DFT results

LaBiMgGeO6 (space group R3, #146); r2SCAN+U; E_form -2.53 eV per atom
ZnMn2N3 (space group R3m); DFT (r2SCAN); E_form -0.35 eV per atom